Computed values

Crystal; Theory; Interfacial separation energy [J m⁻²]
dielectric stack of 2.1 nm HfO2 over 0.5 nm SiO2 topped with WC and containing 1 capping-plane scandium and 3 oxygen-plane carbon atoms; PBEsol rigid separation; 7.47